AM05 predicts that Na2ClF in P4/mmm has a volume of 19 Å³/atom.
HSE06 gives Na2O in Fm-3m a calculated smallest direct gap of 3.425 eV.